crystal	symmetry	theory	remark	net magnetic moment μ [Bohr magnetons per atom]	measured
cubic Ir7Fe9	Pm-3m, No. 221	DFT (PBE)	-	0.08	-
monoclinic CsC8P	C2/m, No. 12	r2SCAN+rVV10	-	0.00	-
monoclinic Fe3Ca3O8	P2/m, No. 10	r2SCAN+U	-	0.33	-
tetragonal CrCsTe	P4/nmm, No. 129	r2SCAN+rVV10	-	0.00	-
orthorhombic PtCoMn	Imm2, No. 44	r2SCAN meta-GGA	the magnetic order is undecided	0.00	-
tetragonal CrNa3O4	I-42m, No. 121	r2SCAN+U	the magnetic order is undecided	0.12	-
KTl2NbTe4	I-42m	r2SCAN+rVV10	-	0.00	-
MgVN2	R-3m	r2SCAN meta-GGA	-	0.00	-
V2WRu	Fm-3m	r2SCAN meta-GGA	-	0.00	-
dhcp Co	-	DFT (PBE)	-	1.64	Co (phase not stated): saturation moment per atom 1.72 μB (saturation moment)
orthorhombic NiCs2As2	Cmcm, No. 63	r2SCAN meta-GGA	-	0.00	-
tetragonal CuNi5P	P4/mmm, No. 123	r2SCAN meta-GGA	-	0.00	-
tetragonal CdGeO3	P41, No. 76	r2SCAN meta-GGA	-	0.00	-
cubic NbTl3S4	P-43m, No. 215	HSEsol	-	0.00	-
Fe7NiN2	C2/m	r2SCAN meta-GGA	-	1.97	-
orthorhombic MgLi2NaF5	Cmcm, No. 63	r2SCAN meta-GGA	-	0.00	-